Simulation summary

When Sb on Ga's site in ZnInGaO4 (space group R3m) (ordered model, charge +2, no free-carrier scattering, 1e20 defects/cm³) is calculated with PBEsol (partly with r2SCAN force constants) + T-matrix and Boltzmann transport (remark: the same calculation in r2SCAN missed its lab check on dopants that give free carriers; the defect's scattering is probably a little low; the real, disordered material conducts heat much less well), the mean phonon-defect scattering rate (1.5 THz) is 1.5 ns⁻¹.